At the DFT-LDA level, the neutral Y vacancy (V_Y) in Y₂Sc₃N₅ (R-3m) (30-atom cell) (remark: doubtful) shows a net spin magnetisation per cell of 0.972 μ_B.
According to DFT (PBEsol), a Pb atom occupying a Ga lattice site (Pb_Ga) in GaAlO₃ (R-3) (1 in 8) has a net spin magnetisation per cell of 0.926 μ_B and a maximum local spin moment of 0.135 μ_B.
According to SCAN, a N atom occupying an O lattice site (N_O) (1-fold site) in tetragonal perovskite lead titanate (16.7% N) (remark: doubtful) has a net spin magnetisation per cell of 0.913 μ_B.
At the DFT (PBEsol) level, O substituting for F in MgF2 (P3121) (16.7% O) shows a net spin magnetisation per cell of 1 μ_B and a maximum local spin moment of 0.787 μ_B.
According to DFT (PBE), a Pb atom occupying a Li lattice site (Pb_Li) (3-fold site) in Li₂HfWO₆ (R3) (1 in 8) (remark: doubtful) has a net spin magnetisation per cell of 0.177 μ_B and a maximum local spin moment of 0.043 μ_B.
At the DFT (PBE) level, Ta substituting for Ti in Hf3TiO8 (P-43m) (1 in 4) shows a net spin magnetisation per cell of 1 μ_B and a maximum local spin moment of 0.230 μ_B.
According to PBE+D3(BJ), an In atom occupying a Ge lattice site (In_Ge) (4-fold site) in gamma-germanium nitride (Fd-3m) (16.7% In) has a net spin magnetisation per cell of 1 μ_B and a maximum local spin moment of 0.076 μ_B.
At the AM05+U level, a F atom occupying an O lattice site (F_O) (1-fold site) in PbTi₂SnO₆ (P4mm) (16.7% F) shows a net spin magnetisation per cell of 1 μ_B and a maximum local spin moment of 0.930 μ_B.
According to RPBE, Sn substituting for In in CuInF4 (C2/m) (1 in 5) has a net spin magnetisation per cell of 1 μ_B and a maximum local spin moment of 0.214 μ_B.
According to DFT (PBEsol), a neutral Mn vacancy (site 1 of 2) in BiMn2SbO6 (R3) (30-atom cell) has a net spin magnetisation per cell of 19 μ_B and a maximum local spin moment of 3.978 μ_B.
At the DFT (r2SCAN) level, P substituting for Se in a sheet of MoSe2 (12.5% P) (remark: doubtful) shows a net spin magnetisation per cell of 1 μ_B.
At the DFT (r2SCAN) level, the neutral Cr vacancy (V_Cr) (4-fold site) in Cr₂F₅ (chromium(II,III) fluoride) (C2/c) (28-atom cell) shows a net spin magnetisation per cell of 22 μ_B and a maximum local spin moment of 3.054 μ_B.
According to DFT-LDA, a Te atom occupying an I lattice site (Te_I) in KI (potassium iodide) (Immm) (under -2.25% of biaxial strain in the (110) plane, 1 in 16) has a net spin magnetisation per cell of 1 μ_B and a maximum local spin moment of 0.399 μ_B.
According to DFT (r2SCAN), a neutral Ge vacancy (site 1 of 3) in Sn5SiGe6 (P31m) (36-atom cell) (remark: doubtful) has a net spin magnetisation per cell of 0.314 μ_B and a maximum local spin moment of 0.117 μ_B.
According to DFT (PBEsol), a Bi atom occupying a Te lattice site (Bi_Te) (site 2 of 2) in ordered ZnS₀.₅Te₀.₅ (P3m1) (1 in 8) (remark: doubtful: the moment doesn't fit the electron count, so bands are partly filled on this k-mesh) has a net spin magnetisation per cell of 0.558 μ_B and a maximum local spin moment of 0.144 μ_B.
At the r2SCAN+rVV10 level, a Pb atom occupying a Ga lattice site (Pb_Ga) (site 3 of 3) in Ga₃Al₄P₇ (R3m) (1 in 9) (remark: doubtful) shows a net spin magnetisation per cell of 0.250 μ_B and a maximum local spin moment of 0.027 μ_B.
According to DFT (r2SCAN), a Ce atom occupying an Al lattice site (Ce_Al) (4-fold site) in theta-alumina (1 in 12) has a net spin magnetisation per cell of 1 μ_B and a maximum local spin moment of 0.948 μ_B.
At the DFT (r2SCAN) level, a Ga atom occupying a Zn lattice site (Ga_Zn) (site 5 of 6) in Zn₃SeTe₂ (P3m1) (5.56% Ga) (remark: doubtful) shows a net spin magnetisation per cell of 0.343 μ_B and a maximum local spin moment of 0.080 μ_B.
According to DFT (PBEsol), a C atom occupying a N lattice site (C_N) (site 3 of 4) in ordered Y₃Sc₀.₅Al₀.₅N₄ (C2/m) (12.5% C) has a net spin magnetisation per cell of 1 μ_B and a maximum local spin moment of 0.322 μ_B.
At the r2SCAN+D3(BJ) level, a neutral Ga-on-Se antisite (site 2 of 4) in In3GaSe4 (P3m1) (32-atom cell) (remark: doubtful: the moment doesn't fit the electron count, so bands are partly filled on this k-mesh) shows a net spin magnetisation per cell of 0.778 μ_B and a maximum local spin moment of 0.131 μ_B.
According to DFT (PBE), a neutral P interstitial (Pᵢ) in ordered AlP₀.₇₅As₀.₂₅ (Pm) (32-atom cell) (remark: doubtful) has a net spin magnetisation per cell of 0.319 μ_B and a maximum local spin moment of 0.046 μ_B.
According to WC, the neutral H interstitial (Hᵢ) in spinel nickel germanate (28-atom cell) has a net spin magnetisation per cell of 15 μ_B and a maximum local spin moment of 1.514 μ_B.
At the r2SCAN+D3(BJ) level, a Br atom occupying a S lattice site (Br_S) (site 4 of 4) in ordered GaSe₀.₅S₀.₅ (P3m1) (1 in 12) (remark: doubtful: the moment doesn't fit the electron count, so bands are partly filled on this k-mesh) shows a net spin magnetisation per cell of 0.500 μ_B and a maximum local spin moment of 0.033 μ_B.
According to vdW-DF2, an O atom occupying a F lattice site (O_F) in elpasolite-type Cs₂AgInF₆ (8.33% O) has a net spin magnetisation per cell of 1 μ_B and a maximum local spin moment of 0.443 μ_B.
According to DFT (PBEsol), a Mo atom occupying a Ta lattice site (Mo_Ta) (site 1 of 3) in ordered Ta₀.₇₅Nb₀.₂₅NO (Cm) (1 in 12) has a net spin magnetisation per cell of 1 μ_B.
According to PBE+D3(BJ), the neutral In vacancy (V_In) (next to 4 P) in ordered InP₀.₈Sb₀.₂ (I-4) (30-atom cell) (remark: doubtful) has a net spin magnetisation per cell of 0.002 μ_B and a maximum local spin moment of 0.000 μ_B.
At the DFT-LDA level, a neutral Ga-on-As antisite (next to 1 Al and 3 In) in In2GaAlAs4 (R3m) (32-atom cell) shows a net spin magnetisation per cell of 0.000 μ_B and a maximum local spin moment of 0.000 μ_B.
At the DFT-LDA level, C substituting for N (site 1 of 2) in β-Si3N4 (P63/m) (1 in 24) shows a net spin magnetisation per cell of 1 μ_B and a maximum local spin moment of 0.340 μ_B.
According to r2SCAN+D4, a neutral Al-on-Sb antisite in Al3As2Sb (I-4m2) (30-atom cell) has a net spin magnetisation per cell of 2 μ_B and a maximum local spin moment of 0.163 μ_B.
At the DFT (PBE) level, Mn substituting for In in InCu3O2 (R-3m) (1 in 4) shows a net spin magnetisation per cell of 4.096 μ_B and a maximum local spin moment of 3.829 μ_B.
According to revTPSS, a Sb atom occupying a Se lattice site (Sb_Se) in ordered ZnSe₀.₅Te₀.₅ (R3m) (1 in 7) (remark: doubtful: the cell isn't fully relaxed) has a net spin magnetisation per cell of 0.777 μ_B and a maximum local spin moment of 0.109 μ_B.
At the DFT (PBEsol) level, a neutral Fe-on-Cu antisite (Fe_Cu) in CuFeMn₂O₆ (R3) (40-atom cell) (remark: doubtful: the moment doesn't fit the electron count, so bands are partly filled on this k-mesh) shows a net spin magnetisation per cell of 9.487 μ_B and a maximum local spin moment of 3.311 μ_B.